Computed values

According to HISS, cubic Nb3Ru (space group Fm-3m) (at 5 GPa) has a volume of 16 Å³ per atom.
According to rVV10, rhombohedral CoH6Y (space group R-3m) has a bulk modulus of 83 GPa.